formula; case; theory; remark; W 4f7/2 core-level binding energy (CLBE, Fermi-level reference, aligned to one measured peak) [eV]; W 4f7/2 core-level shift with respect to the substrate line [eV]
O-covered W(110) (0.50 ML, threefold sites, 2×1); "surface W atom (bonded to 2 O and 10 W, and to O of the adsorbate; 1.1 Å below the adsorbate-free surface's top heavy atom) beside the adsorbed product of the step MeOH → OMe* + H* (MeOH dissociates at a bond to H), adsorbed at a surface density of 0.88 × 10¹⁴ per cm²"; PBEsol ΔSCF on r²SCAN+rVV10 geometries; "its lab check passed, but had no case like this; the product may have lower forms"; 31.89; 0.50